Crystal & Space group & System & Functional & Remark & net magnetization [μB per atom] \\
\hline
strontium lanthanum nickel oxide (SrLaNiO$_4$) & I4mm, #107 & - & AM05 & - & 0.03 \\
Fe-Co-Ga compound Fe$_4$CoGa & P4/mmm, #123 & (101) slab, 10.8 Å thick film & N12 & - & 1.86 \\
hafnium vanadium oxide (HfVO$_4$) & - & (001) film, ~10 Å slab cut parallel to {110} of the tetragonal parent structure, with Se occupying the outermost O sites & HSE06 hybrid DFT & doubtful: the k-mesh, or the interpolation on it, may be too coarse & 0.23 \\
(311) gamma′-Ni$_3$Al surface & Pm-3m, #221 & 4.2 Å thick film & HSEsol & - & 0.46 \\
Mn-Fe-Ni compound MnFe$_2$Ni$_3$ & Amm2, #38 & (010) slab, 6.9 Å thick film & DFT (PBEsol) & - & 1.72 \\
Fe-Pd-Ni compound Fe$_2$Pd$_3$Ni & C2/m, #12 & (100) slab, 7.9 Å thick film & HSE06 hybrid DFT & - & 1.42 \\
Ni5Ge & - & (100) film, about 11 Å thick, with Co for the outermost Ni & r2SCAN meta-GGA & - & 0.66 \\
orthorhombic CuGeO$_3$ & Pmma, #51 & sheet, N = 2 layers & HSE06+D3(BJ) & not the ground state & 0.20 \\
GaZnPdIr$_2$FeTi$_2$ & I2$_1$2$_1$2$_1$ & - & BLYP & - & 0.04 \\
(11-20) HCoOCl surface & P6$_3$mc, #186 & 6.6 Å thick film & HISS & - & 0.75 \\
Co-Cu-Ga compound Co$_4$CuGa$_5$ & P4/mmm, #123 & (110) slab, 8.0 Å thick film & HSE06 hybrid DFT & - & 0.63 \\
Nb-Mn-Fe compound Nb$_4$MnFe$_3$ & Im-3m, #229 & - & mBEEF & - & 0.44 \\
potassium sodium chromium oxide (KNa$_2$CrO$_4$) & I-42m, #121 & (100) slab, 8.6 Å thick film & r2SCAN meta-GGA & - & 0.12 \\
Co2NiAl & I-4m2 & - & PBEsol+SOC & - & 0.65 \\
Fe-Au-Zn compound FeAu$_2$Zn & Fm-3m, #225 & - & BEEF-vdW & - & 0.72 \\
(11-20) rhombohedral V$_2$O$_3$ surface & - & 9.5 Å thick film & DFT (PBEsol) & - & 0.42 \\
CsVSe2 & C2/c & - & r²SCAN+rVV10 & - & 0.50 \\
CeSI & Pbca & (001) surface, 11.1 Å film & DFT (PBEsol) & - & 0.33 \\
Co-Pt-Ni compound CoPt$_2$Ni$_4$ & - & (100) film, thickness t ≈ 8 Å (ordered-cell indices), Au substitution at the outermost Pt sites & DFT (PBEsol) & - & 0.69 \\
Fe-Pt-Pd compound Fe$_4$Pt$_3$Pd$_2$ & C2/m, #12 & - & DFT (PBEsol) & - & 1.51 \\
Mg-Co compound Mg$_4$Co & C2/c, #15 & (001) slab, 7.8 Å thick film & HISS & - & 0.35 \\
BaMnPF & P4/nmm & - & r²SCAN+rVV10 & - & 1.20 \\
chromium nickel sulfide (Cr$_5$NiS$_8$) & P-1, #2 & (100) slab, 10.1 Å thick film & DFT (PBEsol) & not the ground state & 0.45 \\
Co-Pd-Au compound Co$_2$PdAu$_6$ & C2/m, #12 & - & HISS & - & 0.45 \\